First-principles data

We ran LAK on r²SCAN geometries on an In atom (bonded to 5 O; to 6 O without the defect; 2.54 Å from the defect) at an O vacancy (charge 0; the missing O was bonded to 4 In; nearest metals In at 2.0 Å, In at 2.2 Å, In at 2.5 Å, In at 2.5 Å and In at 3.4 Å) in non-crystalline In<sub>2</sub>O<sub>3</sub> (remark: such values missed their lab check, which had only other elements; a learned potential made the glass; it may ionize in a larger cell) and found that its quadrupole coupling constant C_Q of ¹¹⁵In is -304 MHz.